According to HSE06, V_In[0] (site 1 of 4) in In3P2As [#25] (simulation box of 24 atoms) (remark: doubtful: the moment doesn't fit the electron count, so bands are partly filled on this k-mesh) has a calculated highest occupied to lowest unoccupied eigenvalue gap of 0.000 eV, a total magnetization of the cell of 1.5 μ_B and a largest local spin magnetic moment μ_spin of 0.268 μ_B.
At the LDA level, a neutral O vacancy (site 1 of 4) in Mg7ZnO8 [C2/m] (32-atom cell) shows a calculated highest occupied to lowest unoccupied eigenvalue gap of 1.195 eV.
At the PBE+D3(BJ) level, Fe_Mo in molybdenum diselenide [#194] (biaxial ε∥ = -2% on (0001), doping level 1/8) shows a calculated highest occupied to lowest unoccupied eigenvalue gap of 0.000 eV.
At the AM05 level, Sb substituting for Mg in MgZnSe2 [P63mc] (25% Sb) shows a calculated highest occupied to lowest unoccupied eigenvalue gap of 0.000 eV.
At the PBE+D3(BJ) level, PbSiAs2 [#160] (-1.5% biaxial strain in the (0001) plane, indexed on the ordered cell) shows a calculated highest occupied to lowest unoccupied eigenvalue gap of 0.000 eV.
According to HSE06, Sb_S in a sheet of germanium monosulfide (x_Sb = 6.25%) (remark: doubtful: the step to a band edge, which was taken from another method's bands, may not hold here) has a calculated highest occupied to lowest unoccupied eigenvalue gap of 0.297 eV.
According to r²SCAN, Bi_Pd (site 2 of 3) in PtPdS2 [#25] (site fraction 1/6) has a calculated highest occupied to lowest unoccupied eigenvalue gap of 0.000 eV.
According to PBEsol+U, Tl_Hg (next to 4 Se) in Zn4Hg2Se5Te [#156] (x_Tl = 25%) (remark: doubtful: the moment doesn't fit the electron count, so bands are partly filled on this k-mesh) has a calculated highest occupied to lowest unoccupied eigenvalue gap of 0.000 eV.
At the r²SCAN level, Si_N (next to 2 In and 4 Sc) in In2Sc2YN5 [#71] (x_Si = 4%) shows a calculated highest occupied to lowest unoccupied eigenvalue gap of 0.421 eV.
According to HSE06, Cu_Mg in Zn3MgO4 [#156] (site fraction 1/4) has a calculated highest occupied to lowest unoccupied eigenvalue gap of 2.774 eV, a total magnetization of the cell of 1 μ_B and a largest local spin magnetic moment μ_spin of 0.780 μ_B.
According to PBEsol, a neutral Sn-on-Si antisite (site 1 of 5) in Sn2Ge5Si5 [P1] (36-atom cell) has a calculated highest occupied to lowest unoccupied eigenvalue gap of 0.069 eV.
According to HSE06, As_Se (next to 4 Pb and 2 Sn) in Sn4PbSe5 [#139] (x_As = 20%) has a calculated highest occupied to lowest unoccupied eigenvalue gap of 0.000 eV.
At the LDA level, Cd_Ga (next to 1 Ga and 3 Te) in Ga2TeSe [#187] (site fraction 1/16) shows a calculated highest occupied to lowest unoccupied eigenvalue gap of 0.000 eV.
At the HSE06@PBE level, N_O (next to 2 Ge and 1 Si) in GeSiO4 [#65] (site fraction 1/16) shows a calculated highest occupied to lowest unoccupied eigenvalue gap of 2.651 eV, a total magnetization of the cell of 1 μ_B and a largest local spin magnetic moment μ_spin of 0.289 μ_B.
According to LDA, Se_Sb (site 2 of 3) in Ga5InAs3Sb3 [#156] (site fraction 1/9) has a calculated highest occupied to lowest unoccupied eigenvalue gap of 0.000 eV.
At the HSE06 level, V_N[0] in Al6C3N2 [#166] (simulation box of 33 atoms) shows a calculated highest occupied to lowest unoccupied eigenvalue gap of 0.000 eV and a largest local spin magnetic moment μ_spin of 0.035 μ_B.
According to optB88-vdW, Se_S[0] (site 2 of 3) in Cd5S3SeTe [#8] (simulation box of 30 atoms) has a calculated highest occupied to lowest unoccupied eigenvalue gap of 0.000 eV.
According to PBEsol, Na_Sr in Cd2SrAs2 [#164] (+1.2% biaxial strain in the (0001) plane (indexed on the ordered cell), 1 in 6) has a calculated highest occupied to lowest unoccupied eigenvalue gap of 0.000 eV.
According to HSE06, Nb3TaSb4 [#25] has a calculated highest occupied to lowest unoccupied eigenvalue gap of 0.000 eV.
At the WC level, Ga6P3As2Sb [P3m1] shows a calculated highest occupied to lowest unoccupied eigenvalue gap of 0.000 eV.
At the PBE level, V_Se[0] in Pb4SeS3 [#221] (simulation box of 32 atoms) (remark: doubtful: the moment doesn't fit the electron count, so bands are partly filled on this k-mesh) shows a calculated highest occupied to lowest unoccupied eigenvalue gap of 0.000 eV.
At the r²SCAN level, Mn_Fe in FeLa2LiO6 [#148] (site fraction 1/4) (remark: doubtful: two programs disagree under PBEsol) shows a calculated highest occupied to lowest unoccupied eigenvalue gap of 0.018 eV.
According to PBE, Au_Hg (site 2 of 3) in Hg3Cd2MgTe6 [#156] (x_Au = 11.1%) has a calculated highest occupied to lowest unoccupied eigenvalue gap of 0.000 eV.
According to PBE, V_Si[0] (next to 1 Ge and 3 Si) in Ge2Si3 [#8] (simulation box of 30 atoms) has a calculated highest occupied to lowest unoccupied eigenvalue gap of 0.000 eV.